Calculated properties

Compound & Symmetry & Case & Method & Remark & Result \\
\hline
corundum (Al$_2$O$_3$) & - & Pt at an interstitial site, charge +1, spin 1/2, about C1 symmetry, nucleus: Pt with 5 O at 2.02 to 2.31 Å and 1 Al at 2.19 Å, part of the defect and with the most spin & r2SCAN on HSE06 geometries & - & Voronoi spin population of the atom 0.646 electrons \\
monoclinic HfO2 & P21/c & Si on Hf's site next to Y on Hf's site, charge 0, spin 1/2, about C1 symmetry, nucleus: Hf with 7 O at 2.01 to 2.27 Å, 2.12 Å from the atom with the most spin & r2SCAN on HSE06 geometries & a lower, rearranged state exists & Voronoi spin population of the atom -0.013 electrons \\
3C-SiC & F$\bar{4}$3m & Mn-for-Si substitution, 3C polytype, charge -1, spin 2, about Cs symmetry, nucleus: Si with 4 C at 1.82 to 1.89 Å, 3.11 Å from the atom with the most spin, mean of 2 alike & PBEsol on HSE06 geometries & - & Voronoi spin population of the atom 0.030 electrons \\
diamond-cubic Ge & - & S-vacancy complex, at the measured lattice, charge +1, spin 1/2, about Cs symmetry, nucleus: Ge with 3 Ge at 2.46 to 2.48 Å, with the most spin & HSE & probably depends on the cell's size; sensitive to the k-mesh & Voronoi spin population of the atom 0.332 electrons; PAW-sphere s spin population of the atom 0.050 electrons; l = 1 component of the spin population in the atom's PAW sphere 0.146 electrons; d contribution to the site's PAW-sphere spin magnetisation -0.001 electrons \\